{"formula": "bare β-Ga2O3(010)", "case": "surface Ga atom (bonded to 3 O, and to O of the adsorbate; 0.2 Å below the adsorbate-free surface's top heavy atom; one of 2 alike) beside intact adsorbed Mo(CO)6, coverage 0.73 per nm²", "xc": "r2SCAN ΔSCF on r2SCAN+rVV10 geometries", "remark": "its lab check passed, but had no case like this; the surface is metastable, as it has a lower form; its calibration, in a metal, may not carry over", "Ga 2p3/2 BE (vs. E_vac of the adsorbate-free surface, one-point calibration to experiment) [eV]": 1123.08}